Ca3C3Br2 (Cmcm)
functional: hybrid DFT (HSE06)
computed bandgap: 1.97 eV

BaPd3Rh4O12 (Im-3)
functional: hybrid DFT (HSE06)
computed bandgap: 0.00 eV

barium pyrovanadate (Ba2V2O7) (P-1, #2)
functional: GW (G₀W₀@r2SCAN)
computed bandgap: 5.11 eV

CrFe3Pd6 (P21/m, #11)
functional: DFT (r2SCAN)
computed bandgap: 0.00 eV

FrKI2 (R-3m, #166)
functional: hybrid DFT (HSE06)
computed bandgap: 4.65 eV

TiS2I2 (C2/m, #12)
functional: hybrid DFT (HSE06)
computed bandgap: 1.60 eV

SrPuV2O8 (I-4m2, #119)
functional: hybrid DFT (HSE06)
computed bandgap: 3.18 eV

AgBiZnO4 (Imma, #74)
functional: hybrid DFT (HSE06)
computed bandgap: 0.40 eV

Hf2Pd3Hg (P4mm, #99)
functional: DFT (r2SCAN)
computed bandgap: 0.00 eV

KTl2GaF6 (Fm-3m, #225)
functional: hybrid DFT (HSE06)
computed bandgap: 5.89 eV

NiCo2RhO6 (R3, #146)
functional: r2SCAN+U
computed bandgap: 0.00 eV

Cs2RbInSb2 (Ibam, #72)
functional: r2SCAN+rVV10
computed bandgap: 1.05 eV